{"compound": "c-SrTiO3:W (Pm-3m) with W_Ti on 12.5% of Ti sites, 2.1×10²¹ cm⁻³", "system": "periodic array of neutral dopants, at the undoped r2SCAN lattice, site symmetry m-3m", "method": "r²SCAN", "remark": "not checked against measurements", "mean W nearest-neighbour bond length [angstrom]": 1.934, "displacement Δr of W relative to the host lattice site [angstrom]": 0.00, "average bond length of the replaced host atom before doping [angstrom]": 1.953}